DFT results

TlIrK₂H₆ (Fm3̄m, No. 225) was studied in r2SCAN+rVV10, where its magnetization M equals 0.00 μB per atom.